Computed values

According to r2SCAN+rVV10, a substrate-free HfO2 film 8 cation layers thick, cut parallel to the (112) plane of the tetragonal P42/nmc crystal (indexed on a 3.6 × 3.6 × 5.2 Å cell, with 1 H2O taken up on each face per 36 Å² cell) (remark: this method missed its lab check; it may have no barrier to the lower form; only metastable) has a specific surface energy (mean of both faces, relative to the crystal and free H2O at 0 K) of 0.90 J/m² and a reaction energy per H2O taken up by the bare film (negative if exothermic) of -2.687 eV. According to one-shot HSE06 on r2SCAN+rVV10 orbitals and geometries, a substrate-free ZrO2 film 2 cation layers thick, cut parallel to the (100) plane of the antipolar Pbca crystal (indexed on a 10.1 × 5.3 × 5.1 Å cell, bare) (remark: not checked against measurements) has a specific surface energy (mean of both faces) of 1.59 J/m², an energy with respect to the bulk monoclinic (P21/c) phase of 1380.0 meV per cation and a polymorph energy of the bulk from which the slab was cut, measured from the monoclinic (P21/c) bulk of 54.5 meV per cation. According to HSE06 on r2SCAN+rVV10 geometries, a free-standing (100) film of 2 cation layers cut from monoclinic (P21/c) Hf0.5Zr0.5O2 (Hf and Zr in alternate planes, bare) (remark: not checked against measurements) has a specific surface energy (mean of both faces) of 1.58 J/m², an energy with respect to the bulk monoclinic (P21/c) phase of 1349.8 meV per cation and an unsigned vacuum potential jump ΔV_vac between opposite faces of 0.00 eV.